DFT (LDA) run on α-Ga4GeO8, Al dopant on a Ga site (6-fold site), sublattice concentration 1/8 finished: calculated largest gap near E_F = 2.312 eV, calculated occupied-unoccupied gap = 2.312 eV
DFT-PBEsol run on TlGaPAs (Pmm2, no. 25), Si dopant on a Ga site, Si doping level: 12.5% finished: unit-cell edge length a = 4.064 angstrom, cell length b = 4.117 angstrom, c-axis lattice parameter = 5.932 angstrom, average bond length at the dopant site (4 nearest neighbors) = 2.351 angstrom, relative variation of the volume per atom = 0.276 %
PET-OMat-S (machine-learned potential) run on MnCoAl2 (P4/mmm), (110) surface, 7.9 Å film finished: γ_surf = 1.91 J m-2
PET-OMAD-S (machine-learned potential) run on D024 HfPt3 (P63/mmc, no. 194), Y dopant on a Hf site (site 1 of 2), sublattice concentration 1/8 finished: substitutional energy = 0.34 eV
SevenNet-0 (machine-learned potential) run on Al3P2As (Imm2) finished: formation energy per atom = -0.60 eV atom⁻¹
DFT-PBEsol run on Hf3Ti2MoN6 (Pm, no. 6) finished: D(E) averaged from about 0.4 eV below to about 0.4 eV above E_F = 0.370 states/eV per atom
MACE-MPA-0 (machine-learned potential) run on NiAs-type CrTe, (10-10) slab, 14.3 Å thin film finished: γ_surf = 0.46 J m-2
MACE-MPA-0 (machine-learned potential) run on α-Ga2O3, (0001) slab, 9.1 Å thin film finished: γ_surf = 0.98 J m-2
SevenNet-l3i5 (machine-learned potential) run on TaNbO5 (Pm, no. 6), N dopant on an O site (next to 2 Ta), sublattice concentration 1/20 finished: substitutional energy = 5.14 eV
DFT-PBEsol run on Mo3CrN4 (P-6m2, no. 187), (11-20) slab, 7.0 Å thin film (remark: doubtful) finished: γ_surf = 2.63 J m-2
DFT-PBEsol run on Ga2NP (P3m1), (11-20) surface, 5.3 Å film finished: VBM depth below vacuum = 5.42 eV
HSE06@PBE run on 3R-WS2 (R3m), sheet, 1 layer finished: electron affinity χ = 3.45 eV